Computed values

Crystal  Case  Method  Remark  Result
gas-phase reaction Al(CH2CHCH2)Cl2 → Al(CH2CHCH2)Cl + Cl  -  RPBE//PBE0-D3(BJ)  not checked against measurements  Δ_rH(298 K) 433.2 kJ/mol
amorphous In2O3  In atom (bonded to 6 O at 2.13 to 2.29 Å), defect-free, quenched sample 2  DFT-r2SCAN  such values missed their lab check, which had only other elements; a learned potential made the glass  nuclear quadrupole interaction constant C_Q(¹¹⁵In) -200 MHz; quadrupolar asymmetry parameter η_Q 0.39
one Co atom on free-standing monolayer 1T-SnS2 with one S vacancy in the upper face  -  rev-vdW-DF2 on r2SCAN+rVV10 geometries  not checked against measurements  E_b for penetration through the sheet, from the most stable site 2.50 eV
aqueous reaction H2O + Si(OH)3(OSiF2(OSi(OH)3)) → Si(OH)4 + Si(OH)3(OSiF2(OH))  1 molar in pure water, molecules treated as undissociated, explicit solvent omitted  ωB97M-V/SMD//B3LYP-D4  checked against only a few measurements  free energy of reaction ΔG_r (T = 25 °C) 4.5 kJ/mol; electronic reaction energy 34.1 kJ/mol